- monoclinic In₃Ga₂AlP₆ (indium gallium aluminum phosphide) in No. 6: PET-OMat-S (machine-learned potential) Hill-averaged shear modulus G_H 38.35 GPa, Young's modulus (Voigt–Reuss–Hill average) 96.69 GPa, Poisson's ratio (Hill) 0.261, Vickers hardness (empirical model) 5.790 GPa, longitudinal wave speed c_L in a polycrystal 5.372 km s⁻¹, polycrystalline shear wave velocity 3.056 km s⁻¹
- V11Cu in Immm: PET-OMat-S (machine-learned potential) Hill-averaged shear modulus G_H 25.93 GPa, Young's modulus (Voigt–Reuss–Hill average) 73.93 GPa, Poisson's ratio (Hill) 0.426, longitudinal wave speed c_L in a polycrystal 5.564 km s⁻¹, polycrystalline shear wave velocity 2.002 km s⁻¹, θ_D from elastic constants 285.4 K